Calculated properties

With DFT (PBEsol), we obtain for intermetallic Co₆Ga₂Al (C2/m) a calculated band gap Eg of 0.00 eV. Calculations on Sb₃S₃O (P6₃/m) with DFT (PBEsol) yield a calculated band gap Eg of 0.00 eV.